Q: What does r2SCAN give for HfNiAl2 (Cmcm)?
A: The L* (CIELAB colour) is 78, the a* (CIELAB colour) is -2, the b* is 7 and the C* (CIELAB color) is 7.

Task: estimate the r2SCAN result for the 193Ir Mössbauer parameters of hexagonal Al3 Cu2 Hf3 Ir1 (P-62m).
Answer: Ir Mössbauer isomer shift with respect to iridium metal 1.38 mm/s

Task: estimate the r2SCAN result for orthorhombic Al1 N1 Ti3 (Cmcm).
Answer: heat of formation -1.09 eV per atom

Task: estimate the r²SCAN+rVV10 result for hexagonal Bi1 Pd2 Te2 (P63/mmc).
Answer: reflectivity for light of wavelength 450 nm 62 %, reflectivity for light of wavelength 550 nm 61 %, reflectivity for light of wavelength 633 nm 63 % and reflectivity for light of wavelength 650 nm 64 %

Task: estimate the r²SCAN+rVV10 result for tetragonal Ba1 Np1 Rb1 S4 (I4mm).
Answer: nearest-neighbour bond length d(Np–S) 2.50 Å, nearest-neighbour bond length d(Ba–S) 3.17 Å and nearest-neighbour bond length d(Rb–S) 3.17 Å

Task: estimate the r²SCAN+U result for monoclinic Cl6 In2 Np1 Tl1 (C2/m).
Answer: magnitude of m_s(Np) with SOC 3.56 μ_B and total spin magnetic moment with spin-orbit coupling 3.88 μB per formula unit

Task: estimate the r²SCAN+rVV10 shifted to the HSE06 gap result for double perovskite Cs2NaHoCl6.
Answer: direct absorption onset at α = 10 μm⁻¹ 6.99 eV, α at 589 nm (direct transitions only) 0.00 per μm and photovoltaic efficiency limit of a 0.5 μm film from direct optical transitions 0.0 %

Task: estimate the r²SCAN+rVV10 result for monoclinic Sb1 Sc4 Te4 (C2/m).
Answer: reflectivity for light of wavelength 450 nm 38 %, reflectivity for light of wavelength 550 nm 37 %, reflectivity for light of wavelength 633 nm 37 % and reflectivity for light of wavelength 650 nm 37 %